Simulation summary

Task: estimate the DFT (PBEsol) result for the band of the rock of CH3 bonded to Si (mixed with the antisymmetric Si-C stretch of CH3 bonded to Si; the 3rd highest in wavenumber of 3 such; 3 modes per cell) at the reacting site after the step O-H* + SiMe3(OEt) → O-SiMe3* + EtOH on SiO2 (amorphous, surface OH: 4.1 nm⁻²) (1.5 nm² surface cell) (remark: not checked against measurements; one small patch, and a learned potential made the glass; the product may have lower forms; rough, from few k-points).
Answer: infrared intensity (per cell, summed over both in-plane directions) 5.3 km/mol

Task: estimate the HSE06 on r2SCAN geometries result for Sn-doped InP (F-43m, 6.25% of In sites substituted, 1.2×10²¹ cm⁻³) (ordered neutral dopants, r2SCAN+rVV10 lattice parameters of the pristine host, spin-orbit coupling neglected) (remark: not checked against measurements).
Answer: shift of the valence band edge on doping (aligned at the host's cores) -0.049 eV, spectral weight kept by the valence band edge 99 %, share of the valence band edge on Sn 1.1 %, spin splitting of the valence band edge (minority minus majority) 0.021 eV, shift of the conduction band edge on doping (aligned at the host's cores) -0.208 eV and spectral weight kept by the conduction band edge 90 %

Task: estimate the r2SCAN with half a core hole result for an O atom (neighbours Ga at 1.88 Å (which has 4 O), Zn at 2.02 Å (3 O), Zn at 2.06 Å (5 O), In at 2.34 Å (3 O); 2.62 Å from the defect) at an O vacancy (charge 0; the missing O was bonded to 1 In, 1 Ga and 1 Zn; nearest metals In at 1.6 Å, Ga at 1.6 Å, Zn at 2.7 Å, Zn at 3.1 Å and Ga at 3.4 Å) in InGaZnO4 with an amorphous structure (smeared by 1 eV, energy axis anchored to the peak position measured for ZnO) (remark: such values missed their lab check; a learned potential made the glass).
Answer: onset of the O K-edge absorption (where the cross-section reaches 0.25 Mb) 532.32 eV, centroid of the O K-edge absorption (over 528 to 548 eV) 538.61 eV, peak energy of the O K-edge absorption (1st of 3 peaks) 534.6 eV, peak energy of the O K-edge absorption (2nd of 3 peaks) 536.9 eV and peak energy of the O K-edge absorption (3rd of 3 peaks) 539.5 eV

Q: What does DFT (PBEsol) give for the band of the in-plane vibration of H bonded to three Ru (the higher in wavenumber of 2 such; one mode per cell) at the reacting site before the step Et* + H* → C2H6 (earlier: C2H6 dissociates at a bond to H) on clean (0001) surface of ruthenium (1.0 nm² surface cell) (remark: such values missed their lab check in r2SCAN+rVV10)?
A: The harmonic wavenumber is 917 cm-1.

Task: estimate the r2SCAN-D4/SMD//B3LYP-D4 result for the aqueous cleavage of the Si-O bond of Si(OH)3-OSiH3 (a cluster model of SiO2) by OH⁻ (4 further explicit waters, etchant at 1 mol/L, associative path) (remark: this method missed its lab check).
Answer: Gibbs energy of the reactant complex relative to the separated reactants (25 °C) -25.7 kJ/mol, Gibbs energy of the first transition state relative to the separated reactants (Si-O forms and H transfer, 25 °C) 37.9 kJ/mol, Gibbs energy of the intermediate relative to the separated reactants (adduct, 25 °C) 4.9 kJ/mol, Gibbs energy of the second transition state relative to the separated reactants (Si-O breaks, 25 °C) 24.8 kJ/mol and Gibbs energy of the product complex relative to the separated reactants (25 °C) -27.7 kJ/mol

Q: What does HSE06 on r2SCAN+rVV10 geometries give for polar orthorhombic (Pca21) ZrO2 with Ce on 6.25% of the cation sites (biaxially strained (0%) (111) film, single Zr30Ce2O64 SQS, coherent polarization reversal by exchange of the polar and nonpolar spacer layers) (remark: not checked against measurements)?
A: The switching barrier is 31.3 meV per formula unit.

Task: estimate the r2SCAN+rVV10 result for SiMe2(NMe2)2 adsorbed on fluorinated monoclinic HfO2(001), with 7.6 bridging F per nm² (coverage 0.95 per nm², intact) (remark: one of several forms of this termination; the surface is metastable, as it has a lower form).
Answer: shortest bond from adsorbate N to surface Hf 2.50 Å, largest change in Si-N bond length on adsorption 0.128 Å, largest change in C-N bond length on adsorption 0.046 Å and largest change in C-H bond length on adsorption 0.012 Å

Q: What does harmonic transition-state theory on rev-vdW-DF2 give for the elementary step *PH → *H + *P on Mo(110) (remark: this method missed its lab check on barriers)?
A: The log10 of the forward rate constant in s⁻¹ (200 °C) is 12.0, the log10 of the forward rate constant in s⁻¹ (300 °C) is 12.2, the log10 of the forward rate constant in s⁻¹ (400 °C) is 12.3 and the log10 of the backward rate constant in s⁻¹ (300 °C, per site at unit coverages) is 5.3.

Q: What does r2SCAN meta-GGA give for Cu segregant at the N-terminated Ir(111)/TiN(111) coincidence interface (one impurity atom per 1.02 nm², near-coincidence match of 16:13 surface cells, in-plane rotation 13.9°, misfit accommodated by straining TiN 0.8% and 0.8%) (remark: this method missed its lab check; an idealized interface, with no sites tried inside the TiN)?
A: The Rice-Wang change in the work of separation per solute atom (negative if embrittling) (solute on the TiN fracture surface) is 0.54 eV and the change in the work of separation per area (solute on the TiN fracture surface) is 0.08 J/m².

Q: What does r2SCAN+rVV10 give for tetrakis(dimethylamido)hafnium adsorbed on a full inhibitor layer of acetylacetone (enol) (bound by Hacac → C5H7O2* + ½ H2; 3.4 per nm²) on clean (100)-oriented TiN surface (surface cell area 1.78 nm²) (remark: its electronic state is in doubt)?
A: The shortest distance from the molecule's Hf to an inhibitor's H is 3.26 Å, the height of the precursor's Hf above the undisturbed layer's top heavy atom is 3.8 Å and the net Bader charge of the adsorbed molecule is 0.01 e.

Task: estimate the ωB97X-D3(BJ) result for gaseous MoCl4(NEt2) (name: tetrachloro(diethylamido)molybdenum).
Answer: largest Cl-Mo-N angle 117 degrees

Q: What does HSE06-D3//r2SCAN+rVV10 give for CF2 adsorbed on Si(100)-(2×1) with one OH and one H per dimer, all OH on the same side of the row (coverage 0.85 per nm², reacted: CHF2 (with H from the surface, on O)) (remark: not checked against measurements; other products may be lower)?
A: The reactive adsorption energy from the gas (negative if exothermic) is -2.83 eV.

Q: What does LAK + Landauer transport give for interstitial B at the Σ7 (321)[-111] symmetric tilt grain boundary in CsCl-type NiAl (solute coverage of 3.26 nm⁻²) (remark: the same calculation in r2SCAN missed its lab check on pure metals' clean boundaries; may not be converged)?
A: The specific resistance added to the clean boundary's is -0.095 fΩ m², the specific resistance is 0.695 fΩ m², the mean electron reflection probability is 42.1 % and the Landauer conductance per area is 0.6054 ×10¹⁵ S/m².

Q: What does HSE06 hybrid DFT give for Zn on Al's site in YAl3N4 (Cm) (an ordered alloy, on the 2a site with 4 N neighbours at a mean 1.96 Å) (remark: not checked against measurements)?
A: The zero phonon line (electron capture at charge 0) is 3.06 eV, the relaxation energy (electron capture at charge 0) is 0.59 eV, the mean phonon energy (electron capture at charge 0) is 64 meV, the lower bound on the Huang Rhys factor (electron capture at charge 0) is 9.2, the classical barrier to nonradiative capture (electron capture at charge 0) is 2.57 eV and the emission peak if radiative (electron capture at charge 0) is 2.47 eV.

Q: What does r2SCAN+rVV10 give for Pb-substituted polar orthorhombic ZrO2 with Pb on 9.38% of cation sites and 4.69% of the O sites vacant to compensate it (cell relaxed to zero stress, single Zr29Pb3O61 SQS, all units switched together through Pbcm, oxygen penetrating the cation planes)?
A: The mean travel of the anions relative to the cations is 0.669 Å and the effective charge of an anion over its travel is -2.08 e.

Q: What does r2SCAN-D4//ωB97X-D3(BJ) give for the gas-phase dissociative ionization e⁻ + BEtCl → BCl⁺ + C2H5 + 2 e⁻ (remark: not checked against measurements)?
A: The thermochemical threshold energy at 0 K is 12.36 eV.

Q: What does rev-vdW-DF2 give for the band of the N-H stretch of weakly hydrogen-bonded NH bonded to three Al (one mode per cell) at the reacting site before the step N-H* + Hf(NEtMe)4 → N-Hf(NEtMe)3* + HNEtMe on AlN(10-10) slab with a single H adsorbed on every top-layer N and a single NH2 on every top-layer Al (0.9 nm² surface cell) (remark: not checked against measurements)?
A: The infrared intensity (per cell, field normal to the surface) is 18 km/mol.

Task: estimate the r2SCAN with half a core hole result for an O atom (neighbours In at 2.10 Å (which has 6 O), In at 2.11 Å (6 O), In at 2.17 Å (6 O), Zn at 2.34 Å (5 O)) in amorphous In-Ga-Zn-O (In:Ga:Zn = 4:2:3) (pristine structure from quench run 2, 1 eV line broadening, absolute energy scale set by the measured peak of ZnO) (remark: such values missed their lab check; a learned potential made the glass).
Answer: onset of the O K-edge absorption (where the cross-section reaches 0.25 Mb) 531.26 eV, centroid of the O K-edge absorption (over 528 to 548 eV) 538.45 eV, peak energy of the O K-edge absorption (1st of 3 peaks) 533.3 eV, peak energy of the O K-edge absorption (2nd of 3 peaks) 540.2 eV and peak energy of the O K-edge absorption (3rd of 3 peaks) 547.1 eV

Task: estimate the HSE06-D3//r2SCAN+rVV10 result for H2S adsorbed on Cl-terminated Ge(111), with one Cl on each top Ge atom (intact molecule, surface coverage 0.80 nm^-2) (remark: not checked against measurements).
Answer: adsorption energy (negative if bound) -0.17 eV

Q: What does r2SCAN-D4//ωB97X-D3(BJ) give for the gas-phase dissociation ZnH(NHtBu) → ZnH + NHtBu (remark: not checked against measurements)?
A: The bond dissociation energy at 0 K is 3.17 eV.

Task: estimate the harmonic transition-state theory on optB88-vdW//rev-vdW-DF2 result for the reaction Al(CH3CH(CH2)CH3)2(iPr-amd)* → Al(CH3CH(CH2)CH3)(iPr-amd)* + CH3CH(CH2)CH3* on Al-terminated θ-CuAl2(001) (iPr-amd: N,N'-diisopropylacetamidinate) (remark: the same calculation in rev-vdW-DF2 missed its lab check on barriers).
Answer: log10 of the forward rate constant in s⁻¹ (200 °C) 1.0, log10 of the forward rate constant in s⁻¹ (300 °C) 2.8, log10 of the forward rate constant in s⁻¹ (400 °C) 4.0, log10 of the backward rate constant in s⁻¹ (300 °C, per site at unit coverages) -0.7 and log10 of the reaction probability per collision from the gas (300 °C) -4.8

Q: What does r2SCAN with spin–orbit coupling + Boltzmann transport with a constant mean free path give for LaIrIn5 (P4/mmm, no. 123) (r2SCAN-relaxed structure) (remark: not checked against measurements)?
A: The transverse orbital magnetoresistance Δρ/ρ (averaged over three axes, with field times mean free path at 100 T nm) is 2.0 %, the transverse orbital magnetoresistance Δρ/ρ (averaged over three axes, with field times mean free path at 1000 T nm) is 48 %, the longitudinal orbital magnetoresistance Δρ/ρ (averaged over three axes, with field times mean free path at 100 T nm) is 0.53 % and the longitudinal orbital magnetoresistance Δρ/ρ (averaged over three axes, with field times mean free path at 1000 T nm) is 12 %.

Task: estimate the DFT (PBEsol) result for Co grain boundary diffusion along the Σ9 (221)[1-10] symmetric tilt boundary in fcc Cu (remark: the same calculation in r2SCAN missed its lab check).
Answer: energy of the substitutional Co above the most stable state of Co there 0.00 eV, energy of the pair of substitutional Co and a vacancy on Cu sites above the most stable state of Co there 0.88 eV and energy of the Co interstitial or interstitialcy above the most stable state of Co there 0.96 eV

Task: estimate the r2SCAN+rVV10 result for the reaction P=O + HF → P(F)-OH of one molecule with one P=O bond in P-doped amorphous SiO2 (PSG) with eight Si atoms for every P atom (simulation cell Si32P4O74) (at one 1.45 Å bond picked as typical, with the attacked P bonded to O at 1.45, O at 1.55, O at 1.55 and O at 1.59 Å, and the double bond's O to 1 P, in the product) (remark: the glass is a bond-switching model).
Answer: distance from the attacked P to the double bond's O 1.56 Å, distance from the attacked P to the molecule's F 1.70 Å, distance from the molecule's F to the transferred H 1.99 Å and distance from the double bond's O to the transferred H 0.98 Å